Within r²SCAN, NaC2O3N2H3 in P21/m is found to have a highest polar longitudinal optical phonon frequency of 3260 1/cm.
Within r2SCAN + SOC, electrons in Tl3V5O14 in P31m is found to have a thermopower S with 1e+18 carriers/cm³ at 300 K of -699 μV K⁻¹, a thermopower S with 1e+19 carriers/cm³ at 300 K of -501 μV K⁻¹, a thermopower S with 1e+20 carriers/cm³ at 300 K of -304 μV K⁻¹ and a thermopower S with 1e+21 carriers/cm³ at 300 K of -118 μV K⁻¹.
Within r²SCAN, orthorhombic CuHfRbSSe2 in Cmcm is found to have a √⟨u²⟩ per Cartesian component for Rb at 298 K of 0.134 Å, a √⟨u²⟩ per Cartesian component for Cu at 298 K of 0.121 Å, a √⟨u²⟩ per Cartesian component for Hf at 298 K of 0.098 Å, a √⟨u²⟩ per Cartesian component for Se at 298 K of 0.092 Å and a √⟨u²⟩ per Cartesian component for S at 298 K of 0.093 Å.
Within r²SCAN, tetragonal magnesium beryllium tin phosphide MgBeSn2P4 in I-4 (600 K) is found to have a median free path of the heat carriers of 110 nm, a median group velocity of heat-carrying phonons of 2.7 km s⁻¹ and a median τ of heat-carrying phonons of 36 ps.